Computed values

the reactant complex of the gas-phase ligand exchange Rh(C2H4)2(acac) + BH3 → RhH(C2H4)2 + BH2OC(CH3)(CHC(CH3)(O)), singlet; acac: acetylacetonate by PW6B95-D3(BJ)//ωB97X-D3(BJ) (remark: not checked against measurements) => enthalpy relative to the separated reactants at 298 K -67.4 kJ mol⁻¹
individual Co adatom on the (0001) face of cobalt by r²SCAN+rVV10 (remark: this method missed its lab check on barriers) => ΔE_hop, easy direction 0.067 eV
an isolated pair of neutral Ne and Sb atoms, lowest electronic state found, spin-unrestricted by scalar-relativistic r²SCAN => ⟨S**2⟩ at r = 0.5 Å 0.76, ⟨S**2⟩ at r = 0.6 Å 0.76, ⟨S**2⟩ at r = 0.7 Å 0.76, ⟨S**2⟩ at r = 0.8 Å 0.75, ⟨S**2⟩ at r = 0.9 Å 0.76, ⟨S**2⟩ at r = 1 Å 0.76
corundum (Al2O3), Al-site Cr by HSE06 (remark: less sure for a partly filled d or f shell; a charge may not be stable; the carriers may be the host's own; the host's gap may be too narrow; this method missed its lab check) => (+2/+1) double donor level above the valence band 0.20 eV, (+2/+1) double donor level below the conduction band 7.91 eV
bare W(110), tetrakis(ethylmethylamido)hafnium adsorbed on a full inhibitor layer of aniline (bound by aniline → C6H6N* + ½ H2; 2.0 per nm²), 1.48 nm² cell, gas at 10 Pa by transition-state theory on rev-vdW-DF2//r²SCAN+rVV10 (remark: not checked against measurements; with estimated vibrations) => log10 of the equilibrium fractional coverage by the intact molecule at 250 °C, ignoring reactions -8.0
B-doped wurtzite Al0.75Sc0.25N with B on 8.33% of cation sites, ε = +1% (biaxial), (0001) film, Al32Sc12B4N48 SQS supercell, collective wurtzite-to-wurtzite inversion via the layered-hexagonal geometry by r²SCAN => ½ΔP on switching, c-axis component 116.6 μC/cm2
electron-impact dissociative attachment of CoFCl gas forming CoF and Cl⁻ by ωB97M-V//ωB97X-D3(BJ) (remark: not checked against measurements; a ground state's spin is unsure; spin-contaminated) => minimum energy thermochemically required for the reaction at 0 K 0.67 eV
TS1 structure for attack of HF on In(OH)2(H2O)-PH2 (a molecular model of InP) leading to In–P cleavage in water, 3 further explicit waters, etchant at 1 mol/L, a path on which the metal first binds the new group; at this point: H transfer by ωB97M-V/SMD//B3LYP-D4 => Wiberg bond order (WBO) of the indium–phosphorus bond to the leaving group 0.70, central In atomic charge (IAO) 1.44 e, IAO charge q(P) of the leaving atom -0.02 e
VN (space group P-6m2) by r²SCAN+rVV10 on rescaled r²SCAN geometries => E_form -1.42 eV per atom; vs experimental value: VN (Fm-3m): formation enthalpy = -52 kcal/mol, or -1.13 eV/atom (298 K)
bare Mo(110) surface, band of the antisymmetric N-H stretch of NH2 bonded to two Mo (one mode per cell) at the reacting site after the step NH3 → NH2* + H* (NH3 dissociates at a bond to H), lateral cell size 1.1 nm² by rev-vdW-DF2 (remark: the product may have lower forms) => average bond length for the stretching mode 1.026 Å
ligand-exchange equilibrium [MoO2(H2PO4)(OH)(H2O)2] + H3PO4 ⇌ [MoO2(H2PO4)2(H2O)2] + H2O in water, ligand, in any protonation state: phosphate by PBE0-D3(BJ)/SMD//B3LYP-D4 with 12 explicit outer waters (remark: not checked against measurements, and ωB97M-V/SMD's mean absolute error on binding constants is 1.8 log units) => decadic logarithm of Keq at 25 °C -1.8
amorphous 1:1:2 indium-gallium-zinc oxide, O atom (of a hydroxyl; neighbours Zn at 1.89 Å (which has 4 O), Zn at 1.94 Å (4 O), In at 2.29 Å (6 O); H at 1.002 Å; 1.0 Å from the defect) at interstitial H (charge -1; as a hydroxyl; nearest metals Zn at 2.6 Å, Zn at 2.6 Å, Ga at 2.6 Å, Ga at 2.6 Å and In at 2.9 Å) by r²SCAN ΔSCF (remark: a learned potential made the glass; metals trap two of the electrons, and in HSE06 such forms are almost never as stable as charge +1; includes a lasting rearrangement of the glass; without the cell's charged background, about 0.2 eV higher per unit of positive charge) => XPS chemical shift ΔEb of the O 1s level relative to its mean in the defect-free film 1.17 eV